Computed values

We ran rev-vdW-DF2 on GeS2Se2Sn in P1, triclinic and found that its me* is 0.32 m_e.
When La5NO2S3Se in Cm, monoclinic is calculated with DFT-PBEsol, the me* is 1.09 m_e.
We ran r2SCAN+rVV10 on AlGaIn2S6 in C2/c, monoclinic and found that its me* is 0.66 m_e.
We ran DFT-PBEsol on Br2GeI2Rb2 in I4/mmm, tetragonal and found that its me* is 0.17 m_e.
We ran DFT-PBEsol on NOSbTh2 in I-4m2, tetragonal (remark: doubtful) and found that its me* is 0.20 m_e.
When HfZrSi4C6 in Cm is calculated with DFT-PBEsol, the me* is 0.31 m_e.
When a sheet of ZrPtSSe3 in Pm (1 layer) is calculated with r2SCAN+D3(BJ)-ATM, the me* is 0.41 m_e.
We ran TASK on tristrontium diarsenide in P-3m1, trigonal and found that its me* is 0.43 m_e.